DFT results

crystal; space group; system; functional; energy relative to the unstrained cell [meV/atom]; mean in-plane stress, positive in tension [GPa]
ordered Rb0.5K0.5Br0.5I0.5; P4/mmm, #123; biaxial ε_∥ = +0.8%, (110) plane; PBEsol; 0.486; 0.250
YVO4; I41/amd; -1% biaxial strain in the (100) plane; PET-OMat-S (machine-learned potential); 2.616; -3.117